Computed values

Compound	Symmetry	Method	Result
Fe13InGa2	Amm2	PET-OMat-S (machine-learned potential)	isotropic shear modulus μ (Hill approximation) 50.63 GPa; Hill Young's modulus E_H 133.7 GPa; max. Γ phonon freq. (computed cell) 325.0 cm⁻¹; mixing enthalpy with respect to Amm2 Fe₁₃Ga₃ and Amm2 Fe₁₃In₃ 14.40 meV/atom; Poisson's ratio (Voigt–Reuss–Hill average) 0.320; polycrystalline longitudinal elastic wave velocity v_l 4.840 km s⁻¹
Cu₂HgSiS₄	I4̄2m, no. 121	MACE-MPA-0 (machine-learned potential)	isotropic shear modulus μ (Hill approximation) 24.28 GPa; Hill Young's modulus E_H 65.26 GPa; C11 95.21 GPa; C12 65.74 GPa; C13 58.75 GPa; C33 78.36 GPa